DFT results

Compound	Symmetry	System	Functional	Remark	Result
Ruddlesden-Popper SrSm2Al2O7	-	N_O (site 3 of 3), 14.3% N-doped	LDA+U	-	total spin moment ms of the cell 11 μ_B; highest spin moment of any atom 4.983 μ_B
SnGe2Si3N8	Pm	neutral Ge vacancy (site 2 of 2), 28-atom cell	r2SCAN meta-GGA	-	total spin moment ms of the cell 4 μ_B
Cs2SrCdCl6	Fm-3m	v_Cl^{0}, 30-site supercell	mBEEF	-	total spin moment ms of the cell 1.001 μ_B; highest spin moment of any atom 0.266 μ_B
Sc3In2AlN6	P-3m1	neutral In vacancy, 36-atom cell	DFT-LDA	doubtful	total spin moment ms of the cell 0.028 μ_B; highest spin moment of any atom 0.006 μ_B
cubic barium silicide	-	Bi_Si, sublattice concentration 1/32	MS-PBEl	doubtful: the moment doesn't fit the electron count, so bands are partly filled on this k-mesh	total spin moment ms of the cell 0.750 μ_B; highest spin moment of any atom 0.035 μ_B
WMo3S2Se6	Pmm2	Fe_Mo (site 2 of 3), sublattice concentration 1/6	DFT-LDA	-	total spin moment ms of the cell 2 μ_B; highest spin moment of any atom 1.770 μ_B
Cs2V5O13	I4mm	Va_Cs^{0}, 40-site supercell	DFT (PBEsol)	-	total spin moment ms of the cell 1 μ_B; highest spin moment of any atom 0.238 μ_B
TiSi3C4	P3m1	substitutional vanadium on the Ti site (site 1 of 2), 12.5% V-doped	r2SCAN meta-GGA	-	total spin moment ms of the cell 1 μ_B; highest spin moment of any atom 0.315 μ_B
Y3InO6	R-3	Ti substituting for Y, 1 in 12	DFT (PBEsol)	-	total spin moment ms of the cell 0.926 μ_B; highest spin moment of any atom 0.630 μ_B
LiCa2NSe	P4/mmm	Ge_N, sublattice concentration 1/8	r²SCAN+rVV10	-	total spin moment ms of the cell 1 μ_B; highest spin moment of any atom 0.251 μ_B
BaMgCu2	P63/mmc	Mn_Cu, sublattice concentration 1/16	DFT (PBEsol)	doubtful	total spin moment ms of the cell 3.772 μ_B
MgMn5O8	I-4m2	Fe_Mn (site 1 of 2), sublattice concentration 1/10	B3PW91	not the ground state	total spin moment ms of the cell 41 μ_B; highest spin moment of any atom 4.498 μ_B
wolframite-type magnesium molybdate	-	P_Mg, sublattice concentration 1/4	optPBE-vdW	-	total spin moment ms of the cell 3 μ_B; highest spin moment of any atom 1.457 μ_B
YScAs2O8	I-4m2	v_As^{0} (site 2 of 2), 36-site supercell	DFT (PBEsol)	-	total spin moment ms of the cell 1 μ_B; highest spin moment of any atom 0.213 μ_B
Cd3HgS4	P-4m2	Sb_S (next to 4 Cd), sublattice concentration 1/16	r²SCAN+D3(BJ)	doubtful	total spin moment ms of the cell 0.333 μ_B; highest spin moment of any atom 0.107 μ_B
CdZn5S6	R3	H_i^{0}, 24-site supercell	BLYP	-	total spin moment ms of the cell 0.997 μ_B; highest spin moment of any atom 0.217 μ_B
W4SiSe7	Cm	distant dopant pair	rVV10	doubtful: the moment doesn't fit the electron count, so bands are partly filled on this k-mesh	total spin moment ms of the cell 0.603 μ_B; highest spin moment of any atom 0.079 μ_B
Cr5BSi3	P63/mcm	Ti_Cr (8-fold site), sublattice concentration 1/20	BEEF-vdW	doubtful	total spin moment ms of the cell 9.831 μ_B
BaTeO4	P21/c	H substituting for O (site 3 of 4), 1 in 32	r²SCAN+D3(BJ)-ATM	-	total spin moment ms of the cell 1 μ_B; highest spin moment of any atom 0.183 μ_B
Ba3Cr2S6	R-3c	Sb substituting for S, 1 in 24	r2SCAN meta-GGA	not the ground state	total spin moment ms of the cell 23 μ_B; highest spin moment of any atom 3.005 μ_B
TaNbO5	C2	v_Nb^{0}, 28-site supercell	mTASK	-	total spin moment ms of the cell 0.999 μ_B; highest spin moment of any atom 0.476 μ_B
BaH2At	Cm	v_At^{0} (7-fold site), 32-site supercell	DFT-LDA	-	total spin moment ms of the cell 1.003 μ_B; highest spin moment of any atom 0.019 μ_B
Na2Ti6O13	C2/m	Pb substituting for Na, 1 in 4	SOGGA11	doubtful	total spin moment ms of the cell 0.328 μ_B; highest spin moment of any atom 0.053 μ_B
CaTiF6 (calcium fluorotitanate)	R-3	Ta_Ti, sublattice concentration 1/4	DD-PBE0	doubtful	total spin moment ms of the cell 1 μ_B
Cu2CoCrO4	C2/m	V substituting for Cr, 1 in 4	r2SCAN meta-GGA	-	total spin moment ms of the cell 1 μ_B; highest spin moment of any atom 2.492 μ_B
cubic perovskite barium metastannate	-	Co_Sn, sublattice concentration 1/8	PBEsol+SOC	-	total spin moment ms of the cell 4.909 μ_B; highest spin moment of any atom 2.988 μ_B; maximum on-site orbital magnetic moment (absolute value) 0.077 μ_B
thortveitite-type indium pyrosilicate	-	Li_Si, sublattice concentration 1/6	r2SCAN meta-GGA	-	total spin moment ms of the cell 3 μ_B; highest spin moment of any atom 0.736 μ_B
K2HN3C3O3	Cmcm	H_i^{0}, 24-site supercell	DFT-LDA	-	total spin moment ms of the cell 1 μ_B; highest spin moment of any atom 0.147 μ_B
SrSiO3 (strontium metasilicate)	Pm-3m	Er_Sr, 12.5% Er-doped	DFT (PBEsol)	doubtful	total spin moment ms of the cell 2.383 μ_B; highest spin moment of any atom 2.366 μ_B
RbFeS2	C2/m	Br_S (2-fold site), sublattice concentration 1/20	HSE06 hybrid DFT	-	total spin moment ms of the cell 1 μ_B; highest spin moment of any atom 3.497 μ_B
cubic yttrium sesquioxide	-	H_O, sublattice concentration 1/24	BEEF-vdW	-	total spin moment ms of the cell 0.999 μ_B; highest spin moment of any atom 0.138 μ_B
chalcopyrite copper aluminium disulphide	-	Ir_Al, sublattice concentration 1/8	r2SCAN meta-GGA	-	total spin moment ms of the cell 2 μ_B; highest spin moment of any atom 0.943 μ_B